Computed values

r2SCAN predicts that Pb3ZrF10 in Cmcm has an electron density of states mass of 1.8 m_e, an effective density of conduction states at 300 K of 6.1e+19 per cm³, a distance to the next conduction band of 0.25 eV, a hole mass of 8.7 m_e, a hole density of states mass of 14 m_e and an effective density of valence states at 300 K of 1.3e+21 per cm³.